First-principles data

a (11-20)-oriented B$_2$NP surface [#156] (film thickness 4.3 Å) was studied in optB88-vdW, where its EA equals 5.33 eV. A Cl$_{O}$ center in tetragonal GeO$_2$ (substitution level 1/16) was studied in PBE+D3 (remark: doubtful: it includes the strain energy of another functional's geometry), where its substitution energy E$_{sub}$ equals 4.35 eV. An isolated sheet of MoWS$_3$Se [#8] (layer number N = 1) was studied in PBEsol (remark: doubtful), where its EA equals 4.12 eV. Within PBE, Cd substituting for Zn in NiZnAl4 [I422] (1 in 4) is found to have a DOS within ~0.4 eV of E$_F$ of 0.378 states/eV per atom. The (100) surface of TaAsP [C2/m] (16.1 Å film) was studied in PBE, where its computed E$_{gap}$ equals 0.00 eV. Within PBE, HfSiGe [#22] is found to have a DOS within ~0.4 eV of E$_F$ of 0.313 states/eV per atom. An As$_{Se}$ center (next to 3 Mo) in MoW$_3$S$_4$Se$_4$ [#187] (substitution level 1/12) was studied in optB86b-vdW, where its computed widest DOS gap near the Fermi level E$_F$ equals 0.603 eV and its computed energy separation between the highest filled and lowest empty states equals 0.000 eV. Within LDA, an isolated sheet of rhombohedral BN (2 monolayers) is found to have a cleavage energy E$_{cl}$ of 0.16 J/m^2.